Simulation summary

Calculations on HCO adsorbed on the (211) face of rhodium already covered with 1.7 cyclopentadienyl ligands per square nanometer (lateral cell area: 1.78 nm²) with RPBE//rev-vdW-DF2 (remark: the same calculation in rev-vdW-DF2 missed its lab check on clean surfaces; the search may have missed a lower arrangement of the layer; the clean surface's cell may differ in width) yield an adsorption energy relative to that on the clean surface (positive = destabilized) of -0.35 eV.

Calculations on N2 adsorbed on the (0001) surface of ruthenium precovered with 0.6 p-cymene per nm² (1.59 nm² cell, cymene: p-cymene) with optB88-vdW//rev-vdW-DF2 (remark: the same calculation in rev-vdW-DF2 missed its lab check on clean surfaces; the clean surface's cell may differ in width) yield an adsorption energy relative to that on the clean surface (positive = destabilized) of -0.03 eV.

With optB88-vdW//rev-vdW-DF2, we obtain for CH2CH2OH(ads) on Mo(110) with an initial acetylacetonate coverage of 2.3 per nm² (1.75 nm² cell, acac: acetylacetonate) (remark: the same calculation in rev-vdW-DF2 missed its lab check on clean surfaces; the layer has a lower arrangement that the search missed; the clean surface was searched harder than the layer; the clean surface's cell may differ in width) an adsorption energy relative to that on the clean surface (positive = destabilized) of 0.39 eV.

With RPBE//rev-vdW-DF2, we obtain for C2H5 on EtCp-precovered Ir(111) (1.9 EtCp/nm²) (lateral cell area: 1.61 nm²) (remark: the same calculation in rev-vdW-DF2 missed its lab check on clean surfaces; the clean surface's cell may differ in width) an adsorption energy relative to that on the clean surface (positive = destabilized) of -0.05 eV.